{"formula": "EuRu2As2", "case": "(101) film, about 8 Å thick, with Si for the outermost As", "xc": "DFT-PBEsol", "density of electronic states g(E) within roughly 0.2 eV on either side of the Fermi level [states/eV per atom]": 1.325, "spin polarization near E_F [%]": 65.89, "maximum spin magnetic moment on a single atom [Bohr magnetons]": 6.764}
{"formula": "FrSnTe3", "sg": "No. 2", "xc": "r2SCAN+D3(BJ)-ATM", "remark": "doubtful", "orientationally averaged effective hole mass (harmonic average) [m0]": 0.915}
{"formula": "K2LiHgF6", "sg": "No. 225", "xc": "DFT-PBEsol", "K_0 [GPa]": 46}
{"formula": "Nb10Mo", "sg": "No. 12", "case": "neutral O interstitial defect, calculated in a cell of 33 atoms", "xc": "DFT-PBEsol", "density of electronic states g(E) within roughly 0.4 eV on either side of the Fermi level [states/eV per atom]": 1.073}
{"formula": "Ba8Au2P", "sg": "No. 12", "case": "(0 1 0) slab, 9.9 Å slab", "xc": "DFT-HSE06", "density of electronic states g(E) within roughly 0.2 eV on either side of the Fermi level [states/eV per atom]": 0.842}
{"formula": "V2Au3", "sg": "No. 129", "case": "Pd-for-Au substitution (site 2 of 3), on 1 of 24 sublattice sites", "xc": "DFT-PBEsol", "remark": "not the ground state", "unit cell dimension a [Å]": 3.284, "cell length c [Å]": 14.35, "average of the 14 shortest interatomic distances from the doping site [Å]": 2.897, "volumetric strain based on volume per atom [%]": -0.536}
{"formula": "ilmenite-type zinc metastannate", "xc": "DFT-HSE06", "remark": "doubtful: it includes the strain energy of another functional's geometry", "formation energy per atom [eV atom⁻¹]": -1.60}
{"formula": "Na2GeO3", "sg": "Cm", "case": "neutral Na vacancy, 36-atom cell, from the pure elements", "xc": "r2SCAN+rVV10", "remark": "doubtful: it includes the strain energy of another functional's geometry", "formation enthalpy [eV]": 5.14}
{"formula": "Zr2Co12P7", "sg": "No. 174", "case": "Te-for-P substitution (site 1 of 3), on 1 of 14 sublattice sites", "xc": "DFT-PBEsol", "density of electronic states g(E) within roughly 0.4 eV on either side of the Fermi level [states/eV per atom]": 0.746, "total magnetization of the cell [Bohr magnetons]": 5.837, "maximum spin magnetic moment on a single atom [Bohr magnetons]": 0.412}
{"formula": "Cr2O3", "sg": "Immm", "xc": "PBEsol+SOC", "remark": "not the ground state", "calculated band gap [eV]": 0.00, "lab value": "Cr2O3 (R-3c): band gap 3.4 eV"}
{"formula": "Zr3CN2", "sg": "P-6m2", "case": "Si substituting for C, 1 in 6", "xc": "DFT-PBEsol", "density of electronic states g(E) within roughly 0.4 eV on either side of the Fermi level [states/eV per atom]": 0.280}
{"formula": "La2PtGa", "sg": "P21/m", "case": "(010) surface, 8.6 Å film", "xc": "r2SCAN+SOC", "density of electronic states g(E) within roughly 0.2 eV on either side of the Fermi level [states/eV per atom]": 0.985}
{"formula": "PNO", "sg": "No. 145", "xc": "TPSS", "calculated maximum gap around the Fermi energy [eV]": 5.666, "calculated E_gap (HOMO-LUMO) [eV]": 5.666}
{"formula": "BiSb3Se8", "sg": "No. 1", "xc": "DFT (LDA)", "remark": "doubtful: it includes the strain energy of another functional's geometry", "formation energy per atom [eV atom⁻¹]": -0.18}
{"formula": "In2ZrI6", "sg": "No. 148", "xc": "rVV10", "effective mass of electrons [m0]": 1.54}
{"formula": "Pb5CdSe3Te3", "sg": "No. 156", "case": "S-for-Te substitution (site 3 of 3), on 1 of 12 sublattice sites", "xc": "r2SCAN0", "calculated maximum gap around the Fermi energy [eV]": 1.630, "calculated E_gap (HOMO-LUMO) [eV]": 1.630}
{"formula": "YbIn3", "sg": "No. 221", "case": "(1 1 1) slab, 5.3 Å slab", "xc": "HISS", "remark": "doubtful: it includes the strain energy of another functional's geometry", "surface energy γ [J/m2]": 0.63}
{"formula": "Chevrel-phase Mo3Te4", "xc": "revTPSS", "remark": "doubtful", "calculated E_gap (HOMO-LUMO) [eV]": 0.042}
{"formula": "V5MnFe4", "sg": "P4/mmm", "xc": "DFT-r2SCAN", "remark": "doubtful", "density of electronic states g(E) within roughly 0.2 eV on either side of the Fermi level [states/eV per atom]": 0.690, "spin polarization near E_F [%]": 29.40, "Hill shear modulus [GPa]": 99.45, "VRH-averaged elastic modulus E [GPa]": 230.2, "single-crystal elastic constant C11 [GPa]": 242.5, "single-crystal elastic constant C12 [GPa]": 46.70}
{"formula": "MgCd7O8", "sg": "No. 156", "case": "Cu-for-Cd substitution (site 1 of 3), doped with 14.3% copper", "xc": "DFT-HSE06", "calculated maximum gap around the Fermi energy [eV]": 1.174, "calculated E_gap (HOMO-LUMO) [eV]": 1.174, "total magnetization of the cell [Bohr magnetons]": 1, "maximum spin magnetic moment on a single atom [Bohr magnetons]": 0.779}
{"formula": "Ti4NO", "sg": "I41md", "xc": "PBEsol+DMFT", "maximum PM-phase persistent d-shell moment [Bohr magnetons]": 0.106, "highest instantaneous on-site magnetic moment of the d electrons [Bohr magnetons]": 1.583, "effective mass enhancement": 1.206}
{"formula": "SrPb2Se3", "sg": "No. 71", "xc": "DFT-HSE06", "calculated band gap [eV]": 1.85}
{"formula": "Ni4InSb", "sg": "Cmcm", "case": "(110) surface, 10.9 Å film", "xc": "DFT-r2SCAN", "average nearest-neighbour interatomic distance [Å]": 2.490, "extent of the slab's atomic coordinates along the surface normal [Å]": 10.45, "min. internuclear distance [Å]": 2.382}
{"formula": "HfW3N2", "sg": "P4mm", "case": "Bi substituting for W (site 3 of 3), 8.33% Bi", "xc": "DFT-HSE06", "density of electronic states g(E) within roughly 0.4 eV on either side of the Fermi level [states/eV per atom]": 0.219}